Relaxed structures from a DFT study of these cases:
- B on C's site with added H near the interface of SiO2 on the polar faces of 4H-SiC
- B on C's site near the interface of SiO2 on the polar faces of 4H-SiC

They can include metastable forms and reference structures, such as a clean host or a free molecule. Learned potentials proposed many of the starting structures, and made any amorphous part.

A periodic cell (BC90H9O63Si120), relaxed in HSE06:
283
Lattice="11.0972 0 0 -0.4268 11.089 0 -0.8096 0.6209 25.9901" pbc="T T T"
C 4.062 4.631 0.51
C 3.17 7.621 0.632
C 7.967 1.044 0.737
C 4.937 1.631 0.653
C 0.971 5.297 0.728
C 6.158 6.86 0.707
C 8.275 9.028 0.707
C 10.854 0.11 0.773
C 1.89 2.378 0.767
C 10.017 3.049 0.798
C 7.035 3.888 0.783
C 9.186 6.065 0.81
C 0.184 8.287 0.81
C 5.308 9.814 0.786
C 2.32 10.557 0.766
Si 3.63 2.894 1.239
Si 2.754 5.849 1.176
Si 5.739 5.126 1.298
Si 4.878 8.082 1.335
Si 1.896 8.815 1.348
Si 7.037 10.324 1.276
Si 1.462 0.658 1.387
Si 6.6 2.173 1.355
Si 0.61 3.576 1.392
Si 8.74 4.317 1.395
Si -0.224 6.581 1.441
Si 7.856 7.319 1.353
Si 9.983 9.497 1.383
Si 4.037 11.04 1.365
Si 9.637 1.361 1.504
C 2.754 5.839 3.125
C 6.599 2.148 3.238
C 3.624 2.895 3.163
C 5.731 5.108 3.196
C 7.878 7.316 3.235
C 4.881 8.068 3.216
C 1.907 8.801 3.233
C 7.038 10.309 3.193
C 4.038 11.032 3.242
C 1.472 0.664 3.264
C 9.607 1.383 3.336
C 0.623 3.605 3.267
C 8.739 4.356 3.264
C -0.219 6.569 3.293
C 10.002 9.518 3.263
Si 5.313 3.384 3.841
Si 2.345 4.122 3.822
Si 4.451 6.337 3.823
Si 6.594 8.569 3.836
Si 6.175 0.425 3.859
Si 3.188 1.175 3.856
Si 0.215 1.892 3.923
Si 8.305 2.631 3.886
Si 10.45 4.841 3.893
Si 7.44 5.592 3.855
Si 1.5 7.067 3.851
Si 9.584 7.801 3.89
Si 3.609 9.3 3.86
Si 0.622 10.023 3.882
Si 8.728 10.747 3.901
C 6.174 0.413 5.747
C 5.318 3.377 5.738
C 2.349 4.122 5.73
C 7.445 5.593 5.745
C 4.457 6.338 5.725
C 1.497 7.067 5.745
C 6.592 8.563 5.735
C 3.609 9.293 5.748
C 3.189 1.168 5.755
C 0.208 1.894 5.795
C 8.309 2.631 5.76
C 10.45 4.846 5.769
C 9.588 7.804 5.771
C 0.625 10.026 5.775
C 8.726 10.752 5.781
Si 1.488 0.667 6.402
Si 9.585 1.394 6.382
Si 6.599 2.137 6.36
Si 3.618 2.889 6.382
Si 0.647 3.626 6.38
Si 8.735 4.359 6.367
Si 5.731 5.107 6.358
Si 2.767 5.838 6.382
Si -0.212 6.575 6.368
Si 7.866 7.326 6.361
Si 4.886 8.061 6.366
Si 1.911 8.791 6.384
Si 10.013 9.53 6.398
Si 7.016 10.277 6.396
Si 4.039 11.013 6.372
C 6.606 2.131 8.228
C 8.74 4.36 8.243
C 5.728 5.109 8.242
C -0.208 6.58 8.243
C 7.863 7.334 8.236
C 1.486 0.671 8.292
C 9.587 1.393 8.254
C 3.622 2.88 8.276
C 0.655 3.626 8.258
C 2.764 5.835 8.28
C 4.887 8.057 8.261
C 1.907 8.79 8.273
C 10.013 9.536 8.282
C 7.013 10.283 8.291
C 4.034 10.998 8.253
Si 10.048 3.108 8.846
Si 7.001 3.86 8.819
Si 9.167 6.118 8.82
Si 7.883 0.927 8.911
Si 4.911 1.627 8.886
Si 1.925 2.402 8.932
Si 4.037 4.598 8.924
Si 1.057 5.345 8.91
Si 6.164 6.828 8.885
Si 3.189 7.56 8.914
Si 0.198 8.299 8.897
Si 8.296 9.049 8.901
Si 5.303 9.777 8.916
Si 2.333 10.516 8.901
Si -0.657 11.268 8.906
C 10.054 3.104 10.707
C 7.011 3.901 10.67
C 9.167 6.138 10.669
C 7.903 0.942 10.826
C 1.9 2.42 10.841
C 4.03 4.623 10.834
C 1.049 5.347 10.82
C 6.165 6.83 10.782
C 3.184 7.569 10.821
C 0.179 8.291 10.787
C 8.287 9.056 10.794
C 5.294 9.762 10.825
C 2.276 10.493 10.79
C -0.664 11.278 10.797
B 4.874 1.654 10.874
Si 8.753 4.381 11.093
Si 1.467 0.683 11.409
Si 5.765 5.103 11.39
Si -0.26 6.565 11.396
Si 7.879 7.307 11.384
Si 1.871 8.779 11.419
Si 10.008 9.548 11.392
Si 7.012 10.29 11.436
H 5.62 0.963 11.493
Si 9.605 1.431 11.453
Si 6.726 2.266 11.481
Si 0.601 3.628 11.459
Si 2.759 5.849 11.458
Si 4.898 8.046 11.463
Si 3.931 10.881 11.509
Si 3.572 2.935 11.579
C 8.742 4.342 12.818
C 1.476 0.68 13.267
C 5.817 5.085 13.271
C -0.288 6.537 13.295
C 7.898 7.274 13.278
C 1.869 8.794 13.295
C 10.011 9.563 13.26
C 7.014 10.286 13.324
C 9.588 1.458 13.432
C 6.644 2.197 13.407
C 0.561 3.632 13.413
C 2.778 5.862 13.365
C 4.913 8.053 13.407
C 4.003 10.957 13.426
C 3.567 2.94 13.527
Si 10.196 4.801 13.846
Si 7.64 5.443 13.791
Si 9.592 7.819 13.841
Si 8.372 2.893 13.898
Si 4.549 6.298 13.926
Si 1.415 7.073 13.901
Si 0.612 10.048 13.884
Si 8.726 10.781 13.926
Si 6.167 0.432 13.968
Si 3.155 1.146 13.979
Si 0.226 1.877 13.995
Si 5.352 3.425 13.981
Si 6.659 8.529 13.955
Si 2.232 4.208 14.07
Si 3.545 9.202 14.051
C 8.732 4.426 15.137
H 1.252 7.146 15.348
O 9.534 7.948 15.471
O 0.656 10.213 15.529
O 6.049 0.455 15.582
O 2.946 1.011 15.607
O 5.532 3.644 15.608
O 4.781 6.164 15.554
O 6.987 8.565 15.585
O 8.728 10.515 15.555
O 0.427 1.66 15.655
O 1.945 4.51 15.676
O 3.309 8.921 15.662
Si 8.482 9.005 16.121
Si 1.517 0.538 16.224
H 8.718 4.473 16.222
Si 5.173 4.923 16.529
Si 6.209 0.756 17.147
H 10.396 1.787 17.088
Si 2.378 5.14 17.11
O 2.425 6.752 17.113
Si 3.063 8.243 17.128
O 7.445 1.774 17.325
O 3.859 4.566 17.397
O 4.88 1.473 17.747
O 6.245 5.298 17.67
O 8.742 8.947 17.688
O 4.521 8.188 17.805
O 1.206 11.492 17.824
O 10.013 1.566 17.946
O 6.049 10.41 17.86
O 2.071 9.102 18.074
O 1.494 4.591 18.346
Si 8.598 2.164 18.385
O 8.692 3.786 18.512
Si 5.564 9.076 18.643
O 8.932 6.484 18.712
Si 8.378 7.992 18.935
Si 1.468 10.325 18.945
O 6.769 8.082 19.045
Si 4.542 2.224 19.145
O 2.981 2.606 19.28
Si 5.861 5.048 19.264
O 5.466 3.494 19.419
Si 8.68 5.078 19.489
Si 1.877 3.709 19.662
H 4.811 5.941 19.745
O 0.061 10.023 19.663
O 8.172 1.461 19.779
O 4.852 9.565 19.992
O 7.208 5.235 20.142
O 0.523 3.005 20.2
O 2.502 10.669 20.164
O 4.954 1.169 20.287
O 9.039 8.6 20.261
O 9.777 4.853 20.644
Si 4.05 10.774 20.673
Si 10.083 9.691 20.82
O 2.433 4.651 20.886
Si 8.669 1.167 21.28
Si -0.522 3.602 21.296
O 9.242 10.98 21.315
O 9.532 2.465 21.737
O 1.056 6.697 21.764
O -0.246 9.011 22.073
O 7.345 0.938 22.203
Si 1.652 5.246 22.181
O 4.513 10.687 22.223
O 0.406 4.223 22.491
Si 0.196 7.634 22.765
Si 5.623 11.53 23.066
O 9.975 6.788 23.22
O 2.531 5.497 23.516
O 5.228 1.572 23.843
O 1.147 7.921 24.047
O 8.835 4.459 24.124
O 4.116 3.699 24.236
O 9.762 2.03 24.335
O 5.075 5.993 24.32
O 3.935 8.183 24.281
O 6.676 8.247 24.296
O 2.383 10.115 24.346
O 6.168 10.651 24.294
O 0.002 11.247 24.347
O 2.63 1.58 24.378
O 8.712 10.377 24.353
Si 9.594 5.874 24.489
Si 3.68 5.173 24.615
Si 4.081 2.204 24.759
Si 5.318 7.514 24.831
Si 2.441 8.562 24.774
Si 7.315 9.674 24.843
Si 1.501 11.321 24.915
Si 9.635 11.627 24.903
Si 8.801 3.119 25.065
O -0.096 5.667 25.307
O 7.452 2.14 25.352
O 8.556 6.761 25.368
H 0.997 3.006 25.663
H 6.256 4.497 25.679
H -0.647 8.863 25.706
H 4.469 10.445 25.684

A periodic cell (BC90H9O63Si120, charge -1, net moment 1 μB), relaxed in HSE06:
283
Lattice="11.0972 0 0 -0.4268 11.089 0 -0.8096 0.6209 25.9901" pbc="T T T"
C 4.062 4.637 0.508
C 3.17 7.627 0.631
C 7.968 1.049 0.734
C 4.937 1.636 0.65
C 0.973 5.302 0.728
C 6.159 6.866 0.704
C 8.277 9.033 0.705
C 10.855 0.114 0.772
C 1.89 2.383 0.764
C 10.018 3.054 0.795
C 7.037 3.894 0.778
C 9.188 6.071 0.808
C 0.185 8.291 0.809
C 5.309 9.819 0.784
C 2.321 10.563 0.764
Si 3.63 2.899 1.241
Si 2.754 5.855 1.18
Si 5.74 5.132 1.299
Si 4.88 8.088 1.338
Si 7.038 10.328 1.279
Si 1.463 0.664 1.39
Si 6.602 2.178 1.353
Si 0.61 3.581 1.394
Si 8.741 4.324 1.395
Si -0.223 6.587 1.444
Si 7.857 7.324 1.356
Si 1.897 8.821 1.351
Si 9.985 9.501 1.387
Si 4.038 11.045 1.367
Si 9.638 1.366 1.505
C 2.754 5.847 3.123
C 6.602 2.154 3.23
C 3.625 2.901 3.159
C 5.732 5.115 3.192
C 7.88 7.322 3.234
C 4.882 8.073 3.215
C 1.908 8.807 3.232
C 7.041 10.314 3.189
C 4.04 11.037 3.239
C 1.474 0.67 3.262
C 9.61 1.388 3.332
C 0.623 3.611 3.263
C 8.741 4.362 3.26
C -0.218 6.574 3.292
C 10.004 9.523 3.262
Si 5.316 3.39 3.839
Si 2.344 4.13 3.822
Si 4.452 6.343 3.827
Si 6.595 8.574 3.839
Si 6.178 0.43 3.859
Si 3.191 1.181 3.86
Si 0.217 1.898 3.927
Si 8.309 2.637 3.885
Si 10.45 4.846 3.897
Si 7.441 5.597 3.857
Si 1.501 7.075 3.857
Si 9.585 7.806 3.895
Si 3.61 9.306 3.865
Si 0.624 10.028 3.888
Si 8.731 10.753 3.905
C 6.179 0.418 5.737
C 8.315 2.637 5.75
C 5.322 3.384 5.726
C 2.344 4.134 5.72
C 7.446 5.598 5.743
C 4.457 6.343 5.725
C 1.497 7.078 5.747
C 6.593 8.567 5.733
C 3.611 9.298 5.747
C 3.192 1.175 5.752
C 0.21 1.9 5.794
C 10.45 4.852 5.769
C 9.588 7.81 5.771
C 0.627 10.032 5.775
C 8.729 10.757 5.779
Si 1.491 0.672 6.412
Si 9.588 1.399 6.387
Si 6.605 2.143 6.351
Si 3.616 2.906 6.373
Si 0.648 3.631 6.389
Si 8.735 4.362 6.372
Si 5.731 5.109 6.361
Si 2.765 5.846 6.387
Si -0.211 6.581 6.376
Si 7.867 7.329 6.366
Si 4.886 8.067 6.375
Si 1.914 8.803 6.398
Si 10.016 9.535 6.405
Si 7.017 10.281 6.398
Si 4.045 11.018 6.379
C 6.616 2.136 8.204
C 3.621 2.913 8.241
C 8.737 4.361 8.243
C 5.729 5.112 8.24
C -0.21 6.587 8.246
C 7.862 7.335 8.236
C 4.054 11.005 8.246
C 1.482 0.673 8.291
C 9.584 1.394 8.254
C 0.657 3.627 8.261
C 2.758 5.849 8.279
C 4.888 8.06 8.265
C 1.914 8.809 8.282
C 10.014 9.538 8.283
C 7.018 10.28 8.285
Si 10.047 3.109 8.848
Si 6.993 3.853 8.827
Si 9.164 6.116 8.824
Si 7.875 0.923 8.908
Si 4.902 1.658 8.857
Si 1.946 2.39 8.942
Si 4.032 4.609 8.918
Si 1.053 5.345 8.912
Si 6.163 6.827 8.889
Si 3.185 7.572 8.919
Si 0.205 8.307 8.904
Si 8.297 9.049 8.903
Si 5.308 9.785 8.923
Si 2.352 10.553 8.933
Si -0.656 11.272 8.908
H 3.718 1.341 10.073
C 10.028 3.099 10.707
C 6.975 3.847 10.676
C 9.15 6.118 10.671
C 7.88 0.916 10.816
C 1.859 2.435 10.85
C 4.01 4.639 10.828
C 1.034 5.347 10.821
C 6.159 6.812 10.784
C 3.176 7.571 10.825
C 0.175 8.287 10.791
C 8.287 9.043 10.795
C 5.305 9.742 10.829
C 2.298 10.486 10.823
C -0.67 11.275 10.798
B 4.785 1.623 10.866
Si 8.711 4.353 11.092
Si 1.473 0.68 11.411
Si 9.578 1.424 11.446
Si 6.6 2.159 11.448
Si 5.754 5.077 11.383
Si -0.275 6.56 11.394
Si 7.87 7.296 11.382
Si 1.873 8.786 11.427
Si 10.005 9.544 11.39
Si 7.003 10.278 11.431
Si 0.57 3.629 11.462
Si 2.744 5.855 11.455
Si 4.893 8.037 11.462
Si 4 10.922 11.54
Si 3.541 2.953 11.568
C 8.722 4.336 12.818
C 1.466 0.676 13.274
C 5.802 5.073 13.27
C -0.302 6.53 13.296
C 7.886 7.266 13.278
C 1.859 8.784 13.307
C 10.003 9.557 13.261
C 7.007 10.275 13.324
C 9.571 1.451 13.425
C 6.617 2.173 13.404
C 0.539 3.63 13.421
C 2.762 5.857 13.366
C 4.904 8.042 13.41
C 3.551 2.941 13.525
C 4.004 10.944 13.461
Si 10.174 4.795 13.848
Si 7.622 5.433 13.789
Si 9.58 7.812 13.837
Si 8.341 2.879 13.88
Si 4.536 6.287 13.919
Si 1.399 7.065 13.903
Si 0.605 10.043 13.884
Si 8.715 10.775 13.919
Si 6.158 0.423 13.97
Si 3.151 1.143 13.972
Si 0.209 1.873 13.99
Si 5.337 3.408 13.969
Si 6.648 8.522 13.951
Si 2.218 4.201 14.064
Si 3.539 9.196 14.053
C 8.71 4.419 15.135
H 1.238 7.125 15.352
O 9.524 7.942 15.471
O 0.651 10.208 15.534
O 6.07 0.433 15.594
O 2.935 1.021 15.607
O 5.517 3.628 15.605
O 4.763 6.151 15.555
O 6.976 8.558 15.587
O 8.72 10.511 15.554
O 0.407 1.653 15.657
O 1.94 4.503 15.68
O 3.304 8.906 15.67
Si 8.472 9.001 16.112
Si 1.509 0.539 16.215
H 8.694 4.467 16.219
Si 5.163 4.908 16.519
Si 6.206 0.75 17.149
H 10.384 1.762 17.071
Si 2.376 5.131 17.107
O 2.421 6.743 17.133
Si 3.058 8.234 17.129
O 7.434 1.777 17.342
O 3.856 4.557 17.405
O 4.873 1.468 17.746
O 6.24 5.284 17.662
O 8.731 8.945 17.684
O 4.515 8.184 17.816
O 1.203 11.491 17.821
O 10.01 1.566 17.94
O 6.043 10.413 17.887
O 2.069 9.095 18.082
O 1.491 4.583 18.348
Si 8.599 2.164 18.384
O 8.697 3.785 18.518
O 8.93 6.485 18.719
Si 5.557 9.072 18.652
Si 8.372 7.995 18.931
Si 1.466 10.326 18.937
Si 4.539 2.218 19.143
O 6.764 8.079 19.056
O 2.977 2.597 19.292
Si 5.854 5.041 19.252
O 5.46 3.489 19.426
Si 8.674 5.078 19.49
Si 1.874 3.704 19.663
H 4.806 5.936 19.735
O 0.059 10.027 19.663
O 8.18 1.465 19.783
O 4.844 9.551 20.007
O 7.199 5.232 20.136
O 0.518 3.006 20.206
O 2.498 10.671 20.163
O 4.956 1.162 20.283
O 9.036 8.604 20.258
O 9.768 4.854 20.652
Si 4.046 10.77 20.674
Si 10.082 9.693 20.817
O 2.43 4.648 20.888
Si 8.67 1.168 21.283
Si -0.527 3.604 21.3
O 9.243 10.981 21.32
O 9.531 2.466 21.746
O 1.056 6.698 21.763
O -0.246 9.011 22.069
O 7.343 0.939 22.202
Si 1.651 5.246 22.182
O 4.508 10.692 22.226
O 0.403 4.226 22.493
Si 0.197 7.636 22.764
Si 5.62 11.534 23.066
O 9.976 6.791 23.219
O 2.531 5.5 23.515
O 5.228 1.579 23.841
O 1.15 7.925 24.043
O 8.838 4.463 24.121
O 4.114 3.704 24.232
O 9.767 2.036 24.335
O 5.073 6 24.316
O 3.935 8.19 24.279
O 6.675 8.254 24.293
O 2.38 10.12 24.343
O 6.167 10.655 24.292
O 0.002 11.252 24.345
O 2.631 1.583 24.374
O 8.711 10.385 24.35
Si 9.595 5.879 24.49
Si 3.679 5.178 24.618
Si 4.08 2.209 24.761
Si 5.318 7.52 24.832
Si 2.441 8.567 24.776
Si 7.315 9.68 24.845
Si 1.501 11.326 24.917
Si 9.636 11.632 24.905
Si 8.804 3.124 25.066
O 7.455 2.144 25.347
O -0.094 5.676 25.305
O 8.555 6.766 25.365
H 0.997 3.011 25.661
H 6.258 4.504 25.675
H -0.646 8.868 25.705
H 4.47 10.45 25.682

A periodic cell (BC90H9O63Si120, charge -1, net moment 1 μB), relaxed in HSE06:
283
Lattice="11.0972 0 0 -0.4268 11.089 0 -0.8096 0.6209 25.9901" pbc="T T T"
C 4.056 4.634 0.509
C 3.164 7.625 0.632
C 7.962 1.047 0.738
C 4.933 1.633 0.653
C 0.966 5.3 0.728
C 6.152 6.862 0.707
C 8.27 9.031 0.707
C 10.848 0.113 0.774
C 1.884 2.381 0.766
C 10.012 3.052 0.797
C 7.03 3.89 0.782
C 9.181 6.068 0.81
C 0.179 8.29 0.809
C 5.303 9.817 0.785
C 2.315 10.561 0.766
Si 3.625 2.897 1.242
Si 2.748 5.852 1.179
Si 5.734 5.129 1.301
Si 4.873 8.086 1.339
Si 7.031 10.327 1.282
Si 1.457 0.662 1.391
Si 6.595 2.176 1.359
Si 0.605 3.578 1.394
Si 8.734 4.321 1.398
Si -0.229 6.584 1.444
Si 7.851 7.322 1.356
Si 1.891 8.819 1.352
Si 9.978 9.5 1.387
Si 4.033 11.043 1.369
Si 9.631 1.365 1.508
C 2.749 5.843 3.123
C 6.594 2.151 3.238
C 3.619 2.898 3.162
C 5.726 5.111 3.195
C 7.873 7.32 3.235
C 4.876 8.071 3.216
C 1.902 8.805 3.233
C 7.033 10.313 3.193
C 4.034 11.035 3.242
C 1.467 0.667 3.263
C 9.602 1.387 3.336
C 0.617 3.608 3.264
C 8.734 4.358 3.264
C -0.224 6.572 3.292
C 9.997 9.521 3.263
Si 5.308 3.387 3.846
Si 2.339 4.126 3.824
Si 4.446 6.34 3.827
Si 6.589 8.572 3.841
Si 6.169 0.429 3.866
Si 3.184 1.178 3.861
Si 0.211 1.895 3.927
Si 8.299 2.634 3.892
Si 10.444 4.843 3.896
Si 7.435 5.595 3.859
Si 1.496 7.071 3.855
Si 9.579 7.804 3.894
Si 3.604 9.304 3.867
Si 0.617 10.026 3.887
Si 8.723 10.75 3.907
C 6.169 0.417 5.749
C 5.313 3.381 5.736
C 2.342 4.127 5.723
C 7.441 5.596 5.744
C 4.452 6.341 5.723
C 1.493 7.071 5.743
C 6.588 8.567 5.735
C 3.605 9.298 5.749
C 3.184 1.172 5.753
C 0.203 1.897 5.793
C 8.302 2.634 5.761
C 10.445 4.849 5.767
C 9.583 7.808 5.771
C 0.62 10.03 5.774
C 8.722 10.755 5.781
Si 1.485 0.67 6.409
Si 9.581 1.398 6.388
Si 6.591 2.14 6.374
Si 3.611 2.894 6.386
Si 0.644 3.629 6.384
Si 8.73 4.362 6.373
Si 5.727 5.109 6.364
Si 2.762 5.841 6.385
Si -0.216 6.578 6.373
Si 7.862 7.329 6.367
Si 4.881 8.064 6.372
Si 1.907 8.795 6.39
Si 10.009 9.533 6.405
Si 7.011 10.281 6.405
Si 4.034 11.02 6.387
C 6.597 2.134 8.235
C 8.738 4.363 8.241
C 5.725 5.111 8.24
C -0.211 6.583 8.242
C 7.86 7.337 8.237
C 1.483 0.673 8.291
C 9.584 1.395 8.251
C 3.615 2.887 8.264
C 0.651 3.629 8.256
C 2.761 5.838 8.277
C 4.884 8.059 8.258
C 1.904 8.792 8.272
C 10.009 9.539 8.282
C 7.009 10.287 8.29
C 4.03 11.006 8.26
Si 10.045 3.11 8.849
Si 6.998 3.861 8.832
Si 9.163 6.12 8.825
Si 7.878 0.932 8.921
Si 4.899 1.638 8.928
Si 1.924 2.404 8.934
Si 4.034 4.597 8.926
Si 1.055 5.346 8.913
Si 6.161 6.829 8.89
Si 3.187 7.563 8.917
Si 0.195 8.302 8.902
Si 8.29 9.054 8.911
Si 5.297 9.781 8.927
Si 2.332 10.518 8.915
Si -0.66 11.272 8.91
C 10.054 3.106 10.707
C 7.019 3.898 10.673
C 9.168 6.139 10.669
C 7.918 0.944 10.819
C 1.897 2.417 10.838
C 4.033 4.624 10.831
C 1.05 5.346 10.818
C 6.165 6.825 10.782
C 3.183 7.567 10.82
C 0.177 8.29 10.787
C 8.28 9.063 10.796
C 5.292 9.745 10.819
C 2.278 10.486 10.793
C -0.66 11.278 10.796
B 4.9 1.631 10.905
Si 8.748 4.379 11.095
Si 1.476 0.678 11.407
Si 9.603 1.43 11.449
Si 5.772 5.093 11.389
Si -0.26 6.565 11.394
Si 7.877 7.314 11.382
Si 1.873 8.783 11.417
Si 10.001 9.55 11.389
Si 6.983 10.317 11.448
Si 6.695 2.233 11.483
Si 3.594 2.913 11.548
Si 0.603 3.624 11.458
Si 2.763 5.846 11.455
Si 4.899 8.046 11.462
Si 3.96 10.908 11.513
H 5.74 0.839 11.789
C 8.749 4.348 12.82
C 1.473 0.681 13.267
C 5.819 5.089 13.274
C -0.287 6.538 13.292
C 7.899 7.276 13.277
C 1.866 8.787 13.294
C 10.013 9.564 13.259
C 7.023 10.276 13.33
C 9.587 1.46 13.43
C 6.661 2.219 13.427
C 0.563 3.632 13.413
C 2.778 5.859 13.362
C 4.912 8.052 13.408
C 3.978 10.941 13.447
C 3.572 2.937 13.515
Si 10.2 4.804 13.844
Si 7.643 5.444 13.789
Si 9.593 7.821 13.835
Si 6.159 0.439 13.906
Si 8.371 2.899 13.897
Si 4.549 6.299 13.919
Si 1.415 7.069 13.894
Si 0.614 10.048 13.878
Si 8.722 10.781 13.922
Si 3.157 1.144 13.974
Si 0.223 1.877 13.988
Si 5.358 3.423 13.974
Si 6.66 8.533 13.953
Si 3.54 9.205 14.049
Si 2.242 4.199 14.057
C 8.743 4.434 15.138
H 1.254 7.135 15.342
O 6.05 0.457 15.549
O 9.538 7.948 15.468
O 0.663 10.213 15.527
O 2.937 1.036 15.609
O 5.517 3.648 15.61
O 4.765 6.169 15.555
O 6.988 8.559 15.59
O 8.734 10.518 15.558
O 0.411 1.656 15.655
O 1.957 4.502 15.672
O 3.302 8.909 15.665
Si 8.484 9.006 16.11
Si 1.514 0.544 16.213
H 8.731 4.486 16.222
Si 5.165 4.928 16.522
Si 6.199 0.752 17.105
H 10.381 1.756 17.069
Si 2.377 5.135 17.102
O 2.41 6.747 17.126
Si 3.054 8.236 17.123
O 7.434 1.769 17.319
O 3.86 4.577 17.412
O 4.876 1.469 17.732
O 6.242 5.304 17.665
O 8.748 8.946 17.682
O 4.509 8.179 17.813
O 6.035 10.41 17.84
O 1.201 11.492 17.82
O 10.006 1.567 17.939
O 2.065 9.096 18.077
O 1.49 4.581 18.339
Si 8.588 2.158 18.372
O 8.683 3.78 18.511
Si 5.559 9.078 18.627
O 8.929 6.481 18.71
Si 8.376 7.993 18.922
Si 1.466 10.326 18.934
O 6.768 8.086 19.036
Si 4.546 2.22 19.127
O 2.984 2.602 19.28
Si 5.855 5.047 19.253
O 5.468 3.491 19.412
Si 8.672 5.074 19.481
Si 1.877 3.703 19.653
H 4.808 5.935 19.746
O 0.062 10.027 19.666
O 8.17 1.459 19.773
O 4.86 9.568 19.986
O 7.201 5.235 20.137
O 0.524 2.999 20.198
O 2.503 10.67 20.155
O 4.957 1.17 20.276
O 9.038 8.595 20.254
O 9.771 4.847 20.638
Si 4.052 10.775 20.659
Si 10.079 9.688 20.813
O 2.428 4.648 20.882
Si 8.665 1.164 21.272
Si -0.525 3.597 21.287
O 9.234 10.974 21.313
O 9.532 2.459 21.733
O 1.052 6.695 21.763
O -0.253 9.008 22.07
O 7.341 0.941 22.199
Si 1.647 5.242 22.176
O 4.509 10.691 22.213
O 0.399 4.221 22.485
Si 0.191 7.633 22.763
Si 5.618 11.532 23.059
O 9.971 6.787 23.219
O 2.526 5.491 23.512
O 5.222 1.573 23.839
O 1.144 7.922 24.044
O 8.83 4.46 24.123
O 4.115 3.701 24.236
O 9.756 2.033 24.335
O 5.067 5.998 24.317
O 3.929 8.188 24.281
O 6.669 8.251 24.297
O 2.374 10.118 24.345
O 6.163 10.653 24.287
O -0.004 11.253 24.347
O 2.627 1.582 24.377
O 8.706 10.381 24.353
Si 9.589 5.875 24.49
Si 3.674 5.174 24.616
Si 4.078 2.205 24.761
Si 5.311 7.517 24.834
Si 2.435 8.565 24.776
Si 7.308 9.678 24.845
Si 1.496 11.325 24.918
Si 9.629 11.631 24.906
Si 8.796 3.122 25.068
O -0.1 5.671 25.306
O 7.446 2.143 25.351
O 8.549 6.762 25.367
H 0.992 3.009 25.662
H 6.251 4.499 25.679
H -0.652 8.866 25.706
H 4.465 10.449 25.684
